{"formula": "α-cristobalite SiO2(101) slab with single (Q3) silanols at a coverage of 4.9 nm⁻²", "case": "surface O atom (bonded to Si, and to Zr of the adsorbate; 0.3 Å below the adsorbate-free surface's top heavy atom) beside the adsorbed product of the step O-Zr(C5H5)(NMe2)2* + NH3 → O-Zr(C5H5)(NH2)(NMe2)* + HNMe2 (earlier: ZrCp(NMe2)3 binds at O-H and loses NMe2 as HNMe2), θ = 0.61 nm⁻²", "xc": "PBEsol ΔSCF on r²SCAN+rVV10 geometries", "remark": "its lab check passed, but had no case like this; the product may have lower forms", "E_B(O 1s) (adsorbate-free surface E_vac = 0, calibrated to one experimental line) [eV]": 536.48, "O 1s BE shift from the substrate signal [eV]": -1.46}
{"formula": "hydroxylated monoclinic HfO2(-111) surface (2.3 terminal OH/nm², 2.3 bridging OH/nm²)", "case": "O atom (in CH3O3S; bonded to S, and to Hf of the surface; one of 2 alike) of the adsorbed product of the step OH* + MeSO3H → O3SMe* + H2O, θ = 0.76 nm⁻²", "xc": "PBEsol ΔSCF on r²SCAN+rVV10 geometries", "remark": "its lab check passed, but had no case like this; the product may have lower forms", "E_B(O 1s) (adsorbate-free surface E_vac = 0, calibrated to one experimental line) [eV]": 537.46, "O 1s BE shift from the substrate signal [eV]": 2.11}
{"formula": "bare (0001) surface of α-Al2O3", "case": "surface O atom (bonded to 2 Al, and to Nb of the adsorbate; 0.3 Å above the adsorbate-free surface's top heavy atom) beside reacted NbCl5 (split into Cl4Nb (on Al and O) and Cl (on Al)), θ = 0.73 nm⁻²", "xc": "r²SCAN ΔSCF on r²SCAN+rVV10 geometries", "remark": "its lab check passed, but had no case like this; other products may be lower", "E_B(O 1s) (adsorbate-free surface E_vac = 0, calibrated to one experimental line) [eV]": 536.41, "O 1s BE shift from the substrate signal [eV]": 1.08, "O 1s BE shift from the substrate line (initial-state part only) [eV]": 1.98, "O 1s core-level shift from the substrate line (final-state part only) [eV]": -0.90}
{"formula": "pristine surface of amorphous InGaZnO4", "case": "surface O atom (bonded to Ga, and to Ti of the adsorbate; 0.3 Å above the adsorbate-free surface's top heavy atom) beside reacted Ti(NMe2)4 (split into C6H18N3Ti (on O and Zn) and C2H6N (on Ga)), θ = 0.86 nm⁻²", "xc": "r²SCAN ΔSCF on r²SCAN+rVV10 geometries", "remark": "its lab check passed, but had no case like this; one small patch, and a learned potential made the glass; other products may be lower", "E_B(O 1s) (adsorbate-free surface E_vac = 0, calibrated to one experimental line) [eV]": 536.77, "O 1s BE shift from the substrate signal [eV]": 0.73, "O 1s BE shift from the substrate line (initial-state part only) [eV]": 0.71, "O 1s core-level shift from the substrate line (final-state part only) [eV]": 0.02}